DFT results

bare NiAl (110) substrate, C atom (bonded to 3 H and Al; one of 2 alike) of intact adsorbed AlMe2Cl, areal coverage of 1.08 per square nanometer / RPBE ΔSCF on r²SCAN+rVV10 geometries (remark: not checked against measurements) / core-level C 1s binding-energy shift (relative to C bonded to 3 H and Al in gaseous AlMe2Cl, after adding the adsorbate-free surface's work function) -2.34 eV